First-principles data

r2SCAN+rVV10 gives AgHgSI [Pmma] a formation energy of -0.27 eV atom⁻¹.
r2SCAN+U predicts that a random mixed crystal of Ni2Si0.625Ge0.375O4 [No. 227] has a formation energy of -1.87 eV atom⁻¹.
r²SCAN gives a random mixed crystal of Cu2ZnSi0.875Ge0.125S4 [No. 31] a formation energy of -0.66 eV atom⁻¹.
r²SCAN gives a random mixed crystal of ZnSe1−xSx (x = 0.364) [No. 216] a formation energy of -0.89 eV atom⁻¹.
r2SCAN+rVV10 predicts that Ti2PoSe6 [No. 12] has a formation energy of -0.86 eV atom⁻¹.
r²SCAN predicts that BiInO3 [Pnma] has a formation energy of -1.53 eV atom⁻¹.
r2SCAN+rVV10 gives CdInSbTe [R3m] a formation energy of -0.34 eV atom⁻¹.
r²SCAN gives a random mixed crystal of AlxMn1−xAs (x = 0.867) [No. 216] a formation energy of -0.54 eV atom⁻¹.
r2SCAN+rVV10 predicts that a random alloy of Pb0.5La0.5Te [Fm-3m] (remark: The cell didn't keep the structure that is given, since its atoms moved up to 1.4 Å from their sites, so its values are those of a distorted form) has a formation energy of -1.15 eV atom⁻¹.
r²SCAN predicts that a random alloy of Si0.933Tc0.067C [F-43m] has a formation energy of -0.18 eV atom⁻¹.
r²SCAN gives a random mixed crystal of MnPd1−xNix (x = 0.75) [No. 123] a formation energy of -0.31 eV atom⁻¹.
r2SCAN+rVV10 predicts that TlSbO2 [No. 15] has a formation energy of -1.21 eV atom⁻¹.
r2SCAN+rVV10 gives a random mixed crystal of Ba3Bi0.75Sb0.25N [No. 194] a formation energy of -1.10 eV atom⁻¹.
r2SCAN+rVV10 predicts that a random alloy of InP0.489Sb0.511 [F-43m] has a formation energy of -0.24 eV atom⁻¹.
r2SCAN+rVV10 gives BS2 [No. 14] a formation energy of -0.45 eV atom⁻¹.
r²SCAN gives a random mixed crystal of Zr5Si2.25Ga0.75 [No. 193] a formation energy of -0.80 eV atom⁻¹.
r²SCAN predicts that a random mixed crystal of SrHfxRu1−xO3 (x = 0.5) [No. 140] (remark: The cell didn't keep the structure that is given, since the atoms of one kind of site moved 0.26 Å together, so its values are those of a distorted form) has a formation energy of -2.85 eV atom⁻¹.
r2SCAN+rVV10 predicts that a random mixed crystal of ZnSn(Sb1−xPx)2 (x = 0.75) [No. 122] has a formation energy of -0.19 eV atom⁻¹.
r²SCAN gives a random mixed crystal of (WxTa1−x)2B (x = 0.75) [No. 140] (remark: The cell didn't keep the structure that is given, since the atoms of one kind of site moved 0.16 Å together, so its values are those of a distorted form) a formation energy of -0.37 eV atom⁻¹.
r²SCAN gives a random alloy of La0.762Nd0.238AlO3 [Pm-3m] a formation energy of -3.60 eV atom⁻¹.
r²SCAN predicts that Pt4Ni [No. 87] has a formation energy of -0.05 eV atom⁻¹.
r2SCAN+rVV10 predicts that Y2OCl3 [No. 12] has a formation energy of -2.98 eV atom⁻¹.
r2SCAN+rVV10 gives SnTl3Cl7 [No. 8] a formation energy of -1.21 eV atom⁻¹.
r2SCAN+U predicts that V7TiO12 [No. 1] has a formation energy of -2.61 eV atom⁻¹.